Simulation summary

At the SevenNet-l3i5 (machine-learned potential) level, the TaSc₆O₁₂(112̄0) surface in R3̄ (thickness t = 9.2 Å) (remark: doubtful: the cells may differ in a second way, such as a distortion that only some of them made, so their differences needn't come from the stated change) shows a surface energy per unit area of 0.98 J/m2.

At the HSE06 hybrid DFT level, the (11-20) surface of In4NP3 in P3m1 (8.0 Å film) shows a calculated smallest direct gap of 1.573 eV.

At the rVV10 level, a Se dopant on a Te site (site 4 of 4) in V₃TaTe₈ in P6̄m2 (substituted fraction x = 1/24) shows a density of states within about 0.4 eV of the Fermi energy of 0.663 states/eV per atom, a spin polarisation near the Fermi level of -5.78 %, a net magnetic moment of the simulation cell (spin only) of 8.673 Bohr magnetons and a largest atomic spin magnetic moment of 1.036 Bohr magnetons.

At the HSE06+D3(BJ) level, Nb₂Hf₂S₅Te₃ in Pm shows a density of states within about 0.4 eV of the Fermi energy of 0.379 states/eV per atom.

At the r2SCAN meta-GGA level, Ag₃Cs₃AsP in R3m shows a K0 of 22 GPa.

At the r2SCAN meta-GGA level, a sheet of ZrV2SnSe8 in C2 (2 layers) shows a conduction band minimum below the vacuum level of 5.67 eV.

According to HISS, the AlInAsSb(112̄0) surface in R3m (thickness t = 6.5 Å) has a calculated smallest direct gap of 1.074 eV.

According to r²SCAN+rVV10, the neutral Cl vacancy (site 1 of 3) in molybdenum oxytrichloride (MoOCl₃) in C2 (supercell size: 30 atoms) has a net magnetic moment of the simulation cell (spin only) of 7 Bohr magnetons.